{"formula": "beryllium", "sg": "P63/mmc, no. 194", "xc": "r2SCAN+D3(BJ)", "bulk modulus [GPa]": 129, "expt.": "bulk modulus = 110 GPa (hcp, 298 K, annealed)"}